Simulation summary

Formula, Space group, Case, Functional, Mean transverse normal strain [%]
Al3NPSb, "P3m1, no. 156", under uniaxial strain of +3% in the [11-20] direction, GGA-PBEsol, -0.788
anti-NiAs-type NbN, -, under uniaxial strain of -1% in the [0001] direction, GGA-PBE, 0.211
low cristobalite (SiO2), -, under uniaxial strain of +2% in the [110] direction, GGA-PBE, 0.128
InGaAlN3, P3m1, +1.2% uniaxial strain along [0001], GGA-PBEsol, -0.254
Zr3Hf2CN4, "I4mm, no. 107", under uniaxial strain of +2% in the [110] direction, GGA-PBE, -0.344
Ba4OBr6, "P63mc, no. 186", under uniaxial strain of -0.75% in the [0001] direction, GGA-PBE, 0.207
AlLa6Mg, "P4/mmm, no. 123", under uniaxial strain of +1% in the [001] direction, GGA-PBEsol, -0.307
Sc2Ca2CAs2, "P-6m2, no. 187", under uniaxial strain of +3.6% in the [0001] direction, GGA-PBEsol, -0.901